Computed values

Within r2SCAN, magnesium diffusing by the vacancy mechanism in NiAl in No. 221 (on the Al sublattice, in a pair with one Al vacancy) (remark: this method missed its lab check; an upper bound) is found to have an extrinsic diffusion activation energy (fixed vacancy concentration) of 2.04 eV. Within ωB97M-V/SMD//B3LYP-D4, the second transition state in the aqueous cleavage of the Ge-O bond of Ge(OH)3-OSiH3 (a cluster model of SiGe's oxide) by acid hydrolysis with H3O⁺ (3 further explicit waters, etchant at 1 mol/L, associative path; at this point: H transfer) is found to have a Wiberg bond index of the Ge–O bond to the leaving group of 0.48, an IAO partial charge of the central Ge of 1.74 e and an IAO atomic charge on the departing O atom of -0.87 e. Within ωB97X-D3(BJ), the reactant complex of the gas-phase ligand exchange AlH(CH3)2 + AlI3 → Al(CH3)2I + AlHI2 (singlet) is found to have an interatomic distance R(Al-H) for the bond cleaved during the reaction of 1.58 Å, an Al-H MBO (bond broken on reaction) of 0.97, an interatomic distance R(Al-I) for the bond cleaved during the reaction of 2.59 Å, an Al-I MBO (bond broken on reaction) of 0.75, an Al–I separation for the bond created by the reaction of 2.64 Å and a MBO(Al–I) for the bond formed during the reaction of 0.61. Within r2SCAN on r2SCAN+rVV10 geometries, a C atom (bonded to 2 N, and to Hf of the surface) of intact adsorbed 1,3-dimethylimidazol-2-ylidene on hydroxylated m-HfO₂(1̄11) slab with 2.3 singly coordinated and 2.3 bridge-bonded OH groups per nm² of surface (surface coverage 0.76 nm⁻²) is found to have a net Bader charge of the carbon atom in the ground state of 0.72 e, a C Bader charge (core-hole state, incl. hole charge) of -0.08 e and a gain in QTAIM electron population of the adsorbate due to the core hole (exaggerates the charge transfer) of 0.18. Within r2SCAN+rVV10, wurtzite-type AlN with ytterbium substituted on 25% of the cation sites (unstressed, disorder represented by a single Al₃₆Yb₁₂N₄₈ quasirandom cell) (remark: not checked against measurements) is found to have a unit-cell edge length a of 3.267 Å and a lattice constant c of 5.084 Å. Ca on Al's site in α-Al2O3 in R-3c (in its lowest form at each charge) was studied in DD-r2SCAN (remark: not checked against measurements), where its (+/0) donor level above the valence band equals 1.57 eV, its pressure derivative of the (+1/0) level position above the valence-band maximum equals -5 meV/GPa and its shift per unit pressure of the (+1/0) trap depth measured from the conduction band edge, E_C − E_T equals 55 meV/GPa. Within non-spin-polarized r2SCAN+rVV10//rev-vdW-DF2, the reaction TaNF3* → TaNF2* + F* on ε-TaN(10-11) (remark: the same calculation in rev-vdW-DF2 missed its lab check; these minima needn't be the lowest) is found to have a forward barrier height from the neighbouring reactant-side minimum to the transition state of 0.588 eV and a reverse E_a from the product-side minimum next to the TS of 0.378 eV. SiHF* → SiF* + H* on Mo(110) was studied in harmonic transition-state theory on r2SCAN+rVV10//rev-vdW-DF2 (remark: the same calculation in rev-vdW-DF2 missed its lab check on barriers), where its log10 k_f(200 °C) in s⁻¹ equals 11.5, its log10 k_f(300 °C) in s⁻¹ equals 11.8, its log10 k_f(400 °C) in s⁻¹ equals 11.9 and its log10 of the reverse reaction rate per site in s⁻¹ at unit coverages and 300 °C equals 7.9. the reaction chain-C6* → 2 CCC* on Si-terminated PtSi(011) (axes b < a < c) (chain-C6: a chain of bare carbon atoms) was studied in harmonic transition-state theory on RPBE//rev-vdW-DF2 (remark: the surface itself rearranges), where its log10 of the reverse reaction rate per site in s⁻¹ at unit coverages and 300 °C equals 6.9. Within r2SCAN-D4//ωB97X-D3(BJ), the gas-phase dissociative ionization e⁻ + SnHEt3 → SnHEt2 + C2H5⁺ + 2 e⁻ (remark: not checked against measurements) is found to have a minimum energy thermochemically required for the reaction at 0 K of 10.72 eV. the gas-phase reaction HfCp2Cl2 + B(OH)(OSiH3)2 → Hf(OB(OSiH3)2)Cp2Cl + HCl (second reactant: a molecular model of boron's hydroxyl; surface modeled: silica) was studied in ωB97X-D3(BJ), where its length of the first reactant's hafnium–chlorine bond undergoing reaction equals 2.41 Å, its Mayer bond order of the first reactant's reacting hafnium–chlorine bond equals 1.03, its q_Hirshfeld(Hf) in the first reactant equals 0.51 e, its H–O interatomic distance for the bond undergoing reaction in the second reactant equals 0.96 Å and its Mayer bond index for the H-O bond that reacts in the second reactant equals 0.91. Within LAK on r2SCAN geometries, an In atom (neighbours O at 2.06, 2.08, 2.16, 2.16 and 2.23 Å; nearest metal In at 3.21 Å; 4.41 Å from the defect) at an O vacancy (charge +1; the missing O was bonded to 1 In and 2 Zn; nearest metals Zn at 2.0 Å, In at 2.2 Å, Zn at 2.9 Å, Ga at 3.1 Å and Ga at 3.3 Å) in amorphous InGaZnO4 of low density (5.24 g/cm³) (remark: not checked against measurements; a learned potential made the glass; it may ionize in a larger cell; the isotropic part lacks core polarization; this form is never the stable one in HSE06) is found to have an isotropic hyperfine parameter a for In-115 of 210 MHz, a smallest-magnitude eigenvalue of the In-115 hyperfine matrix of 209 MHz, an intermediate-magnitude principal value of the ¹¹⁵In hyperfine tensor of 210 MHz and a principal ¹¹⁵In hyperfine coupling constant of greatest magnitude of 212 MHz. the gas-phase dissociative electron attachment e⁻ + SnMe(SiH3) → SnMe⁻ + SiH3 was studied in B2GP-PLYP-D3(BJ)//ωB97X-D3(BJ) (remark: not checked against measurements), where its minimum energy thermochemically required for the reaction at 0 K equals 1.37 eV. F on O's site next to Sn on Si's site in alpha-quartz SiO2 in P3221 (charge 0, spin 1/2, about C1 symmetry, nucleus: O with 1 Si at 1.61 Å and 1 Sn at 1.96 Å, 1.96 Å from the atom with the most spin) was studied in r2SCAN on HSE06 geometries (remark: in a test radical the isotropic part was over 25% off the all-electron value), where its isotropic ¹⁷O hyperfine constant A_iso equals -53.8 MHz and its axial component of the ¹⁷O hyperfine tensor, (A∥ − A_iso)/2 equals -19.8 MHz. gadolinium and fluorine co-doped monoclinic ZrO₂ (P21/c) with cation-site and anion-site dopant fractions of 3.12% and 1.56% respectively (unstressed, disorder represented by a single Zr₃₁GdO₆₃F quasirandom cell) was studied in r2SCAN+rVV10 (remark: not checked against measurements), where its relative energy (polar Pca2_1 phase = 0) equals -29.7 meV per formula unit. Within LAK on r2SCAN geometries, a Zn atom (bonded to 4 O; 3.57 Å from the defect) at an O vacancy holding one H (charge -1; as H on metal; the missing O was bonded to 1 In, 1 Ga and 2 Zn; nearest metals Zn at 1.9 Å, Ga at 1.9 Å, In at 2.2 Å, Zn at 2.3 Å and Zn at 3.4 Å) in a-InGaZnO (In:Ga:Zn = 5:1:6) (remark: such values missed their lab check; a learned potential made the glass; it may ionize in a larger cell; metals trap two of the electrons, and in HSE06 such forms are almost never as stable as charge +1) is found to have a ⁶⁷Zn quadrupolar coupling constant C_Q of 21.0 MHz. a single gas-phase pair of neutral H and N atoms (energy: CM frame, scattering: classical, potential: repulsive part, state: lowest found) was studied in scalar-relativistic MP2 (remark: not checked against measurements), where its transport cross section at 100 eV equals 0.380 Å², its transport cross section at 300 eV equals 0.143 Å² and its transport cross section at 1000 eV equals 0.0334 Å². Within r2SCAN+rVV10, TiO₂ (anatase) ((112)-oriented film under +2% biaxial strain, space group C2/c, axes of the ideal anatase cell with a ≤ b) (remark: not checked against measurements) is found to have a unit-cell edge length a of 3.786 Å, a b-axis lattice constant of 3.786 Å, a lattice parameter c of 9.640 Å, a volume per formula unit of 34.50 Å³ and a largest deviation of α, β or γ from 90° of 2.0 degrees. Within r2SCAN, a Ga atom (bonded to 4 O and 1 H; to 4 O without the defect; 1.70 Å from the defect) at interstitial H (charge -1; as H on metal; nearest metals Zn at 1.7 Å, Ga at 1.7 Å, Zn at 2.9 Å, Zn at 3.0 Å and In at 3.3 Å) in a-InGaZnO (In:Ga:Zn = 1:1:2) (remark: not checked against measurements; a learned potential made the glass; usually not the lowest form at this charge; includes a lasting rearrangement of the glass; without the cell's charged background, about 0.2 eV higher per unit of positive charge; with the core hole its sign may differ) is found to have a Ga 1s BE shift (initial state only) vs. mean Ga BE of the defect-free film of -0.28 eV and an initial-state gallium 1s core-electron binding energy minus that of the same atom without the defect of -0.27 eV. Within RPBE-D3//r2SCAN+rVV10, N₂H₄ adsorbed on β-Si₃N₄(0001) carrying 6.0 F atoms and 6.0 NH groups per square nanometre (undissociated, 0.67 molecules/nm²) (remark: not checked against measurements) is found to have an adsorption energy E_ads (negative = exothermic) of -0.44 eV. Within harmonic transition-state theory on r2SCAN+rVV10//rev-vdW-DF2, the conversion of surface-bound Al(CH₃)₃Cl and RuCl(CO)₃ into surface-bound Ru(CH₃)Cl(CO)₃ and Al(CH₃)₂Cl on Ru(0001) (remark: the same calculation in rev-vdW-DF2 missed its lab check on barriers; a bond is so stretched that an adsorbate may be little more than its pieces; close to its periodic image, so may depend on the cell's size; the barrier may be far too high, as the path may not begin at the reactant's lowest pose; the path may not begin at the reactant's pose; only an estimate, as no saddle converged) is found to have a log10 k_fwd (s⁻¹ per site, unit coverages) at 200 °C of -13.4, a log10 k_fwd (s⁻¹ per site, unit coverages) at 300 °C of -8.5 and a log10 k_fwd (s⁻¹ per site, unit coverages) at 400 °C of -5.0. HfCl4 adsorbed on a full inhibitor layer of diethyl sulfide (bound by Et2S → C4H9S* + ½ H2; 2.7 per nm²), less one molecule per cell, on clean (111) surface of copper (1.48 nm² supercell) was studied in rev-vdW-DF2//r2SCAN+rVV10 (remark: not checked against measurements), where its molecular adsorption energy, E(surface + molecule) − E(surface) − E(molecule) equals -1.10 eV. Within ωB97M-V//ωB97X-D3(BJ), the gas-phase dissociation MoCp2(OH)2⁻ (rearranged) → MoCp(OH)2 + Cp⁻ (remark: not checked against measurements; a ground state's spin is unsure) is found to have a ΔE of dissociation at 0 K of 1.29 eV. A Br atom (in Br2Si; bonded to Si) of reacted SiBr4 (split into Br2Si (on Ir) and 2 × Br (on Ir)) on bare Ir(111) (coverage 0.98 per nm²) was studied in r2SCAN ΔSCF on r2SCAN+rVV10 geometries (remark: its lab check passed, but had no case like this; other products may be lower), where its Fermi-referenced Br 3d5/2 XPS binding energy calibrated to a single measured peak equals 69.10 eV.